compound & space group & method & result \\
\hline
Ca5BiP2 & I4/mcm & r2SCAN+rVV10 & total magnetic moment per atom 0.00 μ_B/atom \\
RbAu4In2 & I4/mcm & r2SCAN & Vzz(Au) -20.0 ×10²¹ V/m²; η of the EFG at Au 0.95 \\
Fe14RhIr & P4/mmm & r2SCAN + spin-orbit coupling & Rh orbital moment for magnetization along the c axis 0.056 Bohr magnetons; Ir orbital moment for magnetization along the c axis 0.060 Bohr magnetons; orbital moment per Rh atom (M ∥ a) 0.051 Bohr magnetons; orbital moment per Ir atom (M ∥ a) 0.057 Bohr magnetons \\
Li2CaMnCl6 & R3 & r2SCAN + spin-orbit coupling & Mn orbital moment for magnetization along the c axis 0.004 Bohr magnetons; orbital moment per Mn atom (M ∥ a) 0.004 Bohr magnetons \\